Simulation summary

1. WSTe, neutral sulfur-on-tungsten antisite (SW) (6-fold site) in a sheet, 36-site supercell: r2SCAN-L valence band maximum below the vacuum level 4.8 eV
2. Ga₄Te₂SeS, sheet: TM valence band maximum below the vacuum level 5.6 eV